Relaxed structures from a DFT study of atomic H adsorbed on Si-terminated CoSi2(111) precovered with 5.4 N per nm²

They can include metastable forms and reference structures, such as a clean host or a free molecule. Learned potentials proposed many of the starting structures, and made any amorphous part.

A slab (Co36HN6Si72), relaxed in rev-vdW-DF2 with the first 54 atoms held:
115
Lattice="11.3475 0 0 -5.6737 9.8272 0 0 0 27.5" pbc="T T F"
Si 0 2.184 6
Si 3.783 2.184 6
Si 7.565 2.184 6
Si -1.891 5.46 6
Si 1.891 5.46 6
Si 5.674 5.46 6
Si -3.782 8.735 6
Si 0 8.735 6
Si 3.783 8.735 6
Co 1.891 1.092 6.772
Co 5.674 1.092 6.772
Co 9.456 1.092 6.772
Co 0 4.368 6.772
Co 3.783 4.368 6.772
Co 7.565 4.368 6.772
Co -1.891 7.643 6.772
Co 1.891 7.643 6.772
Co 5.674 7.643 6.772
Si 0 0 7.544
Si 3.783 0 7.544
Si 7.565 0 7.544
Si -1.891 3.276 7.544
Si 1.891 3.276 7.544
Si 5.674 3.276 7.544
Si -3.783 6.552 7.544
Si 0 6.552 7.544
Si 3.783 6.552 7.544
Si 1.891 1.092 9.088
Si 5.674 1.092 9.088
Si 9.456 1.092 9.088
Si 0 4.368 9.088
Si 3.783 4.368 9.088
Si 7.565 4.368 9.088
Si -1.891 7.643 9.088
Si 1.891 7.643 9.088
Si 5.674 7.643 9.088
Co 0 0 9.861
Co 3.783 0 9.861
Co 7.565 0 9.861
Co -1.891 3.276 9.861
Co 1.891 3.276 9.861
Co 5.674 3.276 9.861
Co -3.783 6.552 9.861
Co 0 6.552 9.861
Co 3.783 6.552 9.861
Si 0 2.184 10.633
Si 3.783 2.184 10.633
Si 7.565 2.184 10.633
Si -1.891 5.46 10.633
Si 1.891 5.46 10.633
Si 5.674 5.46 10.633
Si -3.782 8.735 10.633
Si 0 8.735 10.633
Si 3.783 8.735 10.633
Si 5.674 9.815 12.132
Si 7.539 0.05 12.157
Si 1.9 3.245 12.196
Si -1.88 3.286 12.183
Si 5.724 3.261 12.198
Si 0.027 6.545 12.181
Si 3.761 6.481 12.159
Si 7.567 6.527 12.181
Si -1.873 9.809 12.174
Co 3.716 8.709 12.821
Co 3.834 2.148 12.934
Co 0.024 8.743 12.946
Co -0.017 2.13 12.974
Co 1.879 5.431 12.98
Co -1.874 5.474 12.969
Co -3.783 8.738 12.985
Co 7.608 2.208 13.094
Co 5.66 5.413 13.056
Si 5.608 7.612 13.475
Si 9.465 1.043 13.701
Si 1.919 1.137 13.703
Si 3.759 4.313 13.709
Si -1.817 7.657 13.732
Si 5.705 1.093 13.768
Si 0.001 4.322 13.769
Si 7.591 4.425 13.803
Si 1.888 7.602 13.757
Si 3.782 8.722 15.029
Si 3.86 2.17 15.245
Si -1.831 5.576 15.232
Si 0.12 8.751 15.235
Si -3.429 8.851 15.183
Si -0.061 2.151 15.296
Si 1.796 5.465 15.313
Si 7.705 2.315 15.352
Si 5.801 5.661 15.397
Co 5.912 8.055 15.589
Co 1.902 1.075 16.045
Co 3.759 4.334 16.003
Co 5.832 1.099 16.12
Co -0.071 4.251 16.093
Co 1.913 7.632 16.097
Co 7.704 4.554 16.244
Co -1.732 7.771 16.174
Si 1.954 3.236 16.574
Si 3.882 0.174 16.734
Co 9.47 2.348 16.739
Si 5.739 3.323 16.666
N 7.723 1.143 16.76
N 4.635 5.771 16.77
Si -3.856 6.873 16.835
Si 0.042 6.511 16.895
Si 3.137 9.698 17.152
Si 0.397 0.004 17.261
Si 4.465 7.361 17.288
N 10.221 0.736 17.618
H -2.461 7.484 17.591
N 6.117 8.003 17.646
Si -1.847 4.326 17.686
N 3.014 8.101 17.802
N -0.394 5.197 17.926

A slab (Co36HN6Si72), relaxed in rev-vdW-DF2 with the first 54 atoms held:
115
Lattice="11.3475 0 0 -5.6737 9.8272 0 0 0 27.5" pbc="T T F"
Si 0 2.184 6
Si 3.783 2.184 6
Si 7.565 2.184 6
Si -1.891 5.46 6
Si 1.891 5.46 6
Si 5.674 5.46 6
Si -3.782 8.735 6
Si 0 8.735 6
Si 3.783 8.735 6
Co 1.891 1.092 6.772
Co 5.674 1.092 6.772
Co 9.456 1.092 6.772
Co 0 4.368 6.772
Co 3.783 4.368 6.772
Co 7.565 4.368 6.772
Co -1.891 7.643 6.772
Co 1.891 7.643 6.772
Co 5.674 7.643 6.772
Si 0 0 7.544
Si 3.783 0 7.544
Si 7.565 0 7.544
Si -1.891 3.276 7.544
Si 1.891 3.276 7.544
Si 5.674 3.276 7.544
Si -3.783 6.552 7.544
Si 0 6.552 7.544
Si 3.783 6.552 7.544
Si 1.891 1.092 9.088
Si 5.674 1.092 9.088
Si 9.456 1.092 9.088
Si 0 4.368 9.088
Si 3.783 4.368 9.088
Si 7.565 4.368 9.088
Si -1.891 7.643 9.088
Si 1.891 7.643 9.088
Si 5.674 7.643 9.088
Co 0 0 9.861
Co 3.783 0 9.861
Co 7.565 0 9.861
Co -1.891 3.276 9.861
Co 1.891 3.276 9.861
Co 5.674 3.276 9.861
Co -3.783 6.552 9.861
Co 0 6.552 9.861
Co 3.783 6.552 9.861
Si 0 2.184 10.633
Si 3.783 2.184 10.633
Si 7.565 2.184 10.633
Si -1.891 5.46 10.633
Si 1.891 5.46 10.633
Si 5.674 5.46 10.633
Si -3.782 8.735 10.633
Si 0 8.735 10.633
Si 3.783 8.735 10.633
Si 5.673 9.813 12.133
Si 7.535 0.049 12.155
Si 1.899 3.242 12.197
Si -1.882 3.279 12.183
Si 5.725 3.262 12.198
Si 0.029 6.546 12.181
Si 3.766 6.479 12.161
Si 7.567 6.524 12.187
Si -1.87 9.807 12.177
Co 3.714 8.709 12.814
Co 3.834 2.15 12.932
Co -0.018 2.128 12.974
Co 1.882 5.43 12.973
Co -1.87 5.464 12.959
Co -3.784 8.737 12.982
Co 0.027 8.744 12.954
Co 7.605 2.207 13.092
Co 5.661 5.411 13.067
Si 5.607 7.613 13.475
Si 9.461 1.042 13.7
Si 1.922 1.131 13.698
Si 3.758 4.313 13.713
Si -1.818 7.648 13.734
Si 5.703 1.093 13.769
Si 0.004 4.322 13.762
Si 7.593 4.426 13.81
Si 1.892 7.6 13.759
Si 3.767 8.733 15.026
Si 3.862 2.165 15.246
Si -1.822 5.557 15.221
Si 0.134 8.748 15.247
Si -3.418 8.815 15.196
Si -0.06 2.147 15.292
Si 1.801 5.462 15.299
Si 7.698 2.31 15.352
Si 5.835 5.701 15.422
Co 5.884 8.092 15.581
Co 1.905 1.062 16.029
Co 3.763 4.339 16.006
Co 5.82 1.098 16.12
Co -0.052 4.252 16.083
Co 1.917 7.614 16.103
Co 7.716 4.541 16.245
Co -1.732 7.725 16.174
Si 1.959 3.223 16.563
Si 3.879 0.145 16.734
Co 9.47 2.354 16.734
Si 5.746 3.324 16.668
N 7.716 1.141 16.758
N 4.639 5.773 16.775
Si -3.834 6.936 16.841
Si 0.062 6.524 16.926
Si 3.135 9.705 17.164
Si 0.39 0.02 17.259
Si 4.466 7.37 17.278
N 10.215 0.752 17.626
H -1.288 7.529 17.639
N 6.113 8.025 17.636
Si -1.815 4.328 17.686
N 3.014 8.106 17.804
N -0.339 5.163 17.918

A slab (Co36HN6Si72), relaxed in rev-vdW-DF2 with the first 54 atoms held:
115
Lattice="11.3475 0 0 -5.6737 9.8272 0 0 0 27.5" pbc="T T F"
Si 0 2.184 6
Si 3.783 2.184 6
Si 7.565 2.184 6
Si -1.891 5.46 6
Si 1.891 5.46 6
Si 5.674 5.46 6
Si -3.782 8.735 6
Si 0 8.735 6
Si 3.783 8.735 6
Co 1.891 1.092 6.772
Co 5.674 1.092 6.772
Co 9.456 1.092 6.772
Co 0 4.368 6.772
Co 3.783 4.368 6.772
Co 7.565 4.368 6.772
Co -1.891 7.643 6.772
Co 1.891 7.643 6.772
Co 5.674 7.643 6.772
Si 0 0 7.544
Si 3.783 0 7.544
Si 7.565 0 7.544
Si -1.891 3.276 7.544
Si 1.891 3.276 7.544
Si 5.674 3.276 7.544
Si -3.783 6.552 7.544
Si 0 6.552 7.544
Si 3.783 6.552 7.544
Si 1.891 1.092 9.088
Si 5.674 1.092 9.088
Si 9.456 1.092 9.088
Si 0 4.368 9.088
Si 3.783 4.368 9.088
Si 7.565 4.368 9.088
Si -1.891 7.643 9.088
Si 1.891 7.643 9.088
Si 5.674 7.643 9.088
Co 0 0 9.861
Co 3.783 0 9.861
Co 7.565 0 9.861
Co -1.891 3.276 9.861
Co 1.891 3.276 9.861
Co 5.674 3.276 9.861
Co -3.783 6.552 9.861
Co 0 6.552 9.861
Co 3.783 6.552 9.861
Si 0 2.184 10.633
Si 3.783 2.184 10.633
Si 7.565 2.184 10.633
Si -1.891 5.46 10.633
Si 1.891 5.46 10.633
Si 5.674 5.46 10.633
Si -3.782 8.735 10.633
Si 0 8.735 10.633
Si 3.783 8.735 10.633
Si 5.665 9.813 12.131
Si 7.55 0.055 12.154
Si 1.898 3.239 12.198
Si -1.879 3.286 12.183
Si 5.732 3.258 12.206
Si 0.032 6.549 12.182
Si 3.758 6.467 12.163
Si 7.566 6.527 12.187
Si -1.879 9.806 12.178
Co 3.712 8.695 12.814
Co 3.834 2.147 12.935
Co 0.039 8.752 12.929
Co -0.022 2.127 12.982
Co 1.872 5.417 12.987
Co -1.869 5.475 12.957
Co -3.799 8.741 12.992
Co 7.617 2.2 13.103
Co 5.66 5.408 13.053
Si 5.603 7.603 13.471
Si 9.466 1.026 13.702
Si 1.919 1.141 13.705
Si 3.763 4.311 13.719
Si -1.816 7.666 13.706
Si 5.704 1.097 13.771
Si -0.01 4.32 13.783
Si 7.594 4.42 13.797
Si 1.891 7.596 13.751
Si 3.785 8.715 15.022
Si -1.837 5.596 15.227
Si 0.148 8.768 15.214
Si -3.425 8.86 15.2
Si -0.067 2.166 15.304
Si 3.866 2.174 15.261
Si 1.774 5.464 15.321
Si 7.73 2.318 15.366
Si 5.876 5.703 15.43
Co 5.911 8.068 15.577
Co 1.896 1.101 16.033
Co 3.76 4.35 16.008
Co 5.827 1.107 16.121
Co -0.122 4.248 16.127
Co 1.92 7.635 16.087
Co -1.699 7.786 16.062
Co 7.732 4.517 16.216
Si 1.94 3.256 16.563
Si 3.861 0.144 16.735
Si 5.772 3.35 16.674
N 7.696 1.148 16.784
Co 9.473 2.358 16.758
N 4.663 5.771 16.769
Si 0.012 6.527 16.881
Si -3.746 6.935 16.88
Si 3.118 9.7 17.143
Si 0.402 0.021 17.25
Si 4.484 7.369 17.281
N 10.209 0.755 17.572
N 6.124 8.037 17.629
N 3.023 8.101 17.791
Si -1.934 4.31 17.891
N -0.475 5.223 17.869
H -2.267 3.977 19.321

A slab (Co36HN6Si72), relaxed in rev-vdW-DF2 with the first 54 atoms held:
115
Lattice="11.3475 0 0 -5.6737 9.8272 0 0 0 27.5" pbc="T T F"
Si 0 2.184 6
Si 3.783 2.184 6
Si 7.565 2.184 6
Si -1.891 5.46 6
Si 1.891 5.46 6
Si 5.674 5.46 6
Si -3.782 8.735 6
Si 0 8.735 6
Si 3.783 8.735 6
Co 1.891 1.092 6.772
Co 5.674 1.092 6.772
Co 9.456 1.092 6.772
Co 0 4.368 6.772
Co 3.783 4.368 6.772
Co 7.565 4.368 6.772
Co -1.891 7.643 6.772
Co 1.891 7.643 6.772
Co 5.674 7.643 6.772
Si 0 0 7.544
Si 3.783 0 7.544
Si 7.565 0 7.544
Si -1.891 3.276 7.544
Si 1.891 3.276 7.544
Si 5.674 3.276 7.544
Si -3.783 6.552 7.544
Si 0 6.552 7.544
Si 3.783 6.552 7.544
Si 1.891 1.092 9.088
Si 5.674 1.092 9.088
Si 9.456 1.092 9.088
Si 0 4.368 9.088
Si 3.783 4.368 9.088
Si 7.565 4.368 9.088
Si -1.891 7.643 9.088
Si 1.891 7.643 9.088
Si 5.674 7.643 9.088
Co 0 0 9.861
Co 3.783 0 9.861
Co 7.565 0 9.861
Co -1.891 3.276 9.861
Co 1.891 3.276 9.861
Co 5.674 3.276 9.861
Co -3.783 6.552 9.861
Co 0 6.552 9.861
Co 3.783 6.552 9.861
Si 0 2.184 10.633
Si 3.783 2.184 10.633
Si 7.565 2.184 10.633
Si -1.891 5.46 10.633
Si 1.891 5.46 10.633
Si 5.674 5.46 10.633
Si -3.782 8.735 10.633
Si 0 8.735 10.633
Si 3.783 8.735 10.633
Si 7.586 0 12.149
Si 3.822 0.01 12.183
Si -1.884 3.269 12.174
Si 1.894 3.256 12.199
Si 5.708 3.27 12.201
Si 3.796 6.51 12.175
Si -3.783 6.553 12.18
Si 0.031 6.553 12.183
Si 5.684 9.802 12.156
Co -1.875 5.464 12.929
Co 3.78 8.703 12.89
Co -3.759 8.765 12.931
Co 0.057 8.75 12.94
Co -0.011 2.137 12.954
Co 3.809 2.18 12.962
Co 7.594 2.159 13.005
Co 1.897 5.441 12.988
Co 5.68 5.446 13.024
Si -1.865 7.68 13.645
Si 1.904 1.114 13.746
Si 5.675 1.101 13.745
Si 9.467 1.062 13.717
Si 0.001 4.325 13.733
Si 3.786 4.355 13.732
Si 7.591 4.391 13.713
Si 5.712 7.638 13.679
Si 1.9 7.612 13.78
Si 3.813 8.696 15.077
Si 7.583 2.267 15.244
Si -1.883 5.562 15.175
Si -3.748 8.794 15.235
Si 0.098 8.768 15.221
Si -0.085 2.162 15.268
Si 3.795 2.215 15.285
Si 1.734 5.469 15.317
Si 5.789 5.511 15.389
Co 5.788 7.697 15.948
Co -1.791 7.754 15.908
Co 3.76 4.468 16.031
Co 1.821 1.14 16.091
Co 5.709 1.098 16.084
Co -0.147 4.252 16.056
Co 7.687 4.396 16.089
Co 1.829 7.61 16.126
Si 3.754 0.08 16.634
N 7.591 1.107 16.625
Co 9.378 2.39 16.589
Si 1.946 3.309 16.626
Si 5.691 3.321 16.665
N 4.541 6.12 16.671
Si -0.091 6.539 16.84
Si -3.591 6.629 16.797
Si 3.03 9.747 17.12
Si 0.237 0.12 17.331
N 10.059 0.885 17.558
Si -1.951 4.293 17.626
Si 4.259 7.459 17.686
N 2.74 8.205 17.847
N -0.518 5.206 17.856
N 5.737 8.307 17.867
H -3.607 6.723 18.295

A slab (Co36HN6Si72), relaxed in rev-vdW-DF2 with the first 54 atoms held:
115
Lattice="11.3475 0 0 -5.6737 9.8272 0 0 0 27.5" pbc="T T F"
Si 0 2.184 6
Si 3.783 2.184 6
Si 7.565 2.184 6
Si -1.891 5.46 6
Si 1.891 5.46 6
Si 5.674 5.46 6
Si -3.782 8.735 6
Si 0 8.735 6
Si 3.783 8.735 6
Co 1.891 1.092 6.772
Co 5.674 1.092 6.772
Co 9.456 1.092 6.772
Co 0 4.368 6.772
Co 3.783 4.368 6.772
Co 7.565 4.368 6.772
Co -1.891 7.643 6.772
Co 1.891 7.643 6.772
Co 5.674 7.643 6.772
Si 0 0 7.544
Si 3.783 0 7.544
Si 7.565 0 7.544
Si -1.891 3.276 7.544
Si 1.891 3.276 7.544
Si 5.674 3.276 7.544
Si -3.783 6.552 7.544
Si 0 6.552 7.544
Si 3.783 6.552 7.544
Si 1.891 1.092 9.088
Si 5.674 1.092 9.088
Si 9.456 1.092 9.088
Si 0 4.368 9.088
Si 3.783 4.368 9.088
Si 7.565 4.368 9.088
Si -1.891 7.643 9.088
Si 1.891 7.643 9.088
Si 5.674 7.643 9.088
Co 0 0 9.861
Co 3.783 0 9.861
Co 7.565 0 9.861
Co -1.891 3.276 9.861
Co 1.891 3.276 9.861
Co 5.674 3.276 9.861
Co -3.783 6.552 9.861
Co 0 6.552 9.861
Co 3.783 6.552 9.861
Si 0 2.184 10.633
Si 3.783 2.184 10.633
Si 7.565 2.184 10.633
Si -1.891 5.46 10.633
Si 1.891 5.46 10.633
Si 5.674 5.46 10.633
Si -3.782 8.735 10.633
Si 0 8.735 10.633
Si 3.783 8.735 10.633
Si 0.023 0.009 12.167
Si 3.839 0.002 12.191
Si 7.554 0.037 12.171
Si 1.927 3.234 12.217
Si 5.658 3.233 12.176
Si -1.881 3.26 12.193
Si -3.746 6.53 12.169
Si 3.768 6.534 12.166
Si 0.042 6.563 12.196
Co 5.669 5.419 12.886
Co -1.845 5.456 12.939
Co -3.733 8.736 12.908
Co 3.758 8.767 12.87
Co -0.005 2.161 12.983
Co 7.545 2.206 12.978
Co 1.901 5.44 12.968
Co 0.046 8.748 12.993
Co 3.827 2.135 13.062
Si 5.67 7.647 13.527
Si 7.581 4.409 13.718
Si -1.84 7.647 13.724
Si 1.88 1.073 13.766
Si 5.715 1.064 13.838
Si 9.427 1.098 13.777
Si 0.021 4.332 13.784
Si 3.781 4.333 13.757
Si 1.922 7.63 13.77
Si 5.659 5.494 15.123
Si 3.837 8.717 15.099
Si 7.587 2.332 15.247
Si -1.835 5.479 15.234
Si -3.694 8.701 15.174
Si -0.037 2.063 15.322
Si 1.95 5.422 15.278
Si 0.118 8.686 15.303
Si 3.817 2.069 15.385
Co 5.688 7.645 15.721
Co 1.906 0.98 16.133
Co 9.326 1.143 16.125
Co -0.002 4.336 16.138
Co 3.723 4.296 16.068
Co 7.579 4.533 16.079
Co 2.001 7.529 16.118
Co -1.82 7.643 16.056
Co 5.999 0.98 16.302
N 4.926 2.576 16.701
Si 1.826 3.158 16.655
Si -1.946 3.372 16.664
Si 0.012 6.536 16.689
Si -1.914 9.726 16.765
Si -3.781 6.728 16.863
N 7.553 0.469 17.076
Si 5.776 4.009 17.188
Si -5.326 9.48 17.236
Si 4.557 6.752 17.519
H 0.604 3.979 17.576
N 6.145 7.663 17.71
Si 3.087 9.248 17.692
N 10.196 0.314 17.787
N 4.566 5.071 17.805
N 3.079 7.571 17.875
